DFT results

SrAu2SnS4 [I222] | SevenNet-l3i5 (machine-learned potential) (remark: without LO-TO splitting) | highest Γ-point phonon frequency: 319 cm⁻¹
Ga4In2Te5Se [Cm, No. 8], isolated sheet, 1L nanosheet | rVV10 (remark: doubtful) | VBM depth below vacuum: 5.22 eV
Mo4W3Ta (010) [Immm, No. 71], film thickness 4.5 Å | DFT-PBEsol | specific surface energy: 3.16 J/m2
GaIn2N3 [Cc, No. 9], Al_{Ga}, site fraction 1/6 | DFT-HSE06 | calculated largest spacing between adjacent energy levels near the Fermi level: 1.471 eV | calculated energy gap between occupied and unoccupied states: 1.471 eV